Within r²SCAN, tetragonal Nb2TaAu2 (No. 139) is found to have a bulk modulus B0 of 193 GPa.
orthorhombic HfGe (No. 62) (constrained to the HfSi lattice) was studied in PBEsol, where its bulk modulus B0 equals 187 GPa.
Within PET-MAD-S 1.6 (machine-learned potential), trigonal BaYCu2Sn2 (No. 164) is found to have a bulk modulus B0 of 54 GPa.
Within PET-OMat-S (machine-learned potential), tetragonal Os4Pt5 (No. 139) is found to have a bulk modulus B0 of 282 GPa.
Ni4Cd3Al (I4/mmm) (on the lattice of Pd4Cd3Al) was studied in PBEsol (remark: doubtful), where its bulk modulus B0 equals 61 GPa.
Within PET-MAD-S 1.6 (machine-learned potential), monoclinic Ba4SiBr4 (No. 12) is found to have a bulk modulus B0 of 15 GPa.
monoclinic Co3PtNi2 (No. 10) was studied in r²SCAN, where its bulk modulus B0 equals 221 GPa.
Within r²SCAN, Ti6Ge2Pt (P-62m) (on the lattice of Ti6Ge2Si) is found to have a bulk modulus B0 of 160 GPa.